Computed values

## Mg3Zn2 (Immm), (100) surface, 6.6 Å film
r2SCAN+D3(BJ) results
work function: 3.97 eV

## (11-20) Ni3Fe surface (R-3m, rhombohedral), 6.2 Å thick layer
HSE results
remark: doubtful: the run may have ended in a false, metastable or unconverged electronic or spin state
work function: 4.03 eV

## polonium (Po) (R-3m, rhombohedral), (11-20)-oriented surface, 11.9 Å thick layer
SG4 results
work function: 4.32 eV

## (001) PtPd2Cu surface (Cmcm, orthorhombic), 5.7 Å thick layer
r2SCAN+D3(BJ) results
work function: 5.24 eV

## (110) TiFeIrGa surface (F-43m, cubic), 6.3 Å thick layer
r²SCAN results
remark: doubtful
work function: 4.66 eV

## (001) Ba2Sr2Ca3 surface (P-1, triclinic), 17.4 Å thick layer
HSE results
work function: 2.66 eV

## nickel phosphorus triselenide (NiPSe3) (C2/m, monoclinic), 2D slab, 2L
GAM results
remark: not the ground state
work function: 4.93 eV

## (110) VAu8 surface (I4/mmm, tetragonal), 12.3 Å thick layer
r²SCAN results
remark: not the ground state
work function: 4.86 eV

## (101) CuAl5 surface (P4/mmm, tetragonal), 8.2 Å thick layer
GGA-PBEsol results
work function: 3.91 eV

## (100) CoNiSi2 surface (P21, monoclinic), 8.8 Å thick layer
GGA-PBEsol results
work function: 5.04 eV

## (100) La5NS4 surface (I4/mmm, tetragonal), 8.1 Å thick layer
GGA-PBEsol results
work function: 2.69 eV

## Ca4PtAu, (101)-oriented slab, film thickness ~12 Å, {111}-oriented with respect to the parent cubic axes, Mg in place of the outermost Ca
GGA-PBEsol results
work function: 3.78 eV